Task: estimate the rev-vdW-DF2 result for hexagonal Sb2Ge3O9 (space group P63/m).
Answer: heat of formation -1.7 eV atom⁻¹

Q: What does GGA-PBE give for Sn2CSi (space group P3m1)?
A: The heat of formation is 0.7 eV atom⁻¹.